DFT results

- spinel ZnGa2O4 (space group Fd-3m, cubic): SCAN reciprocal of the direction-averaged inverse hole effective mass 1.609 m₀
- PtCuGaMg (space group F-43m, cubic): r2SCAN cell volume per atom 14.5 Å3/atom